DFT results

| compound | symmetry | method | B0 [GPa] |
|---|---|---|---|
| BeZn3Te2S2 | Cmm2 | GGA-PBEsol | 65 |
| rhombohedral Fe2LaSi | R-3m, No. 166 | PET-OMat-S (machine-learned potential) | 92 |